r²SCAN predicts that HfTi4N in C2/c has a theoretical density of 6.72 g/cm³, an energy relative to competing phases of 50 meV per atom, a cohesive energy per atom of 5.68 eV per atom and a D(EF) of 0.60 per eV per atom. r²SCAN predicts that MgGaZrN3 in R3m has a mean atomic volume of 12 Å³ per atom. r2SCAN+rVV10 gives ScIn3S6 in Pm a theoretical density of 4.06 g/cm³, an energy relative to competing phases of 53 meV per atom and a cohesive energy per atom of 4.14 eV per atom. PBEsol+DMFT at 600 K with a fixed double counting predicts that Co6RhPt in Fm-3m (double counting: fixed, bands: pbesol, kelvin: 600) has a magnetic-ion share of the DMFT DOS at the gap edge where that share is smaller (0 if gapless or if a wide band sets the gap) of 0.00 %. HSE06 gives La3TiO6 in Cmc21 a mean atomic volume of 16 Å³ per atom. r²SCAN predicts that Co2In2Si3 in P3m1 has a magnetic moment per atom of 0.0 μB/atom. r²SCAN gives Y6B in R-3m a calculated band gap of 0.0 eV. r2SCAN+rVV10 predicts that NiSc2Se5 in P-3m1 (remark: the magnetic order is undecided) has a magnetic moment per atom of 0.0 μB/atom. r2SCAN+U gives NiInO3 in Cmcm a formation energy per atom of -1.4 eV per atom. HSE06 predicts that LiCoRuO4 in Imma has a calculated band gap of 0.0 eV. r²SCAN predicts that a (2 1 1) slab of CoGa4Al in I4/mcm (spin polarization neglected) has an E_surf of 1.1 J m-2. the learned potential PET-OMATPES, at its own relaxed structure and not DFT's predicts that TiCo5Bi in P2_1/m has a MLIP-relaxed volume of 13.60 Å³ per atom, a MLIP formation energy (MLIP-relaxed structures) of -0.018 eV per atom and a ΔE_MLIP vs. competing phases (all phases MLIP-relaxed) of 104 meV per atom.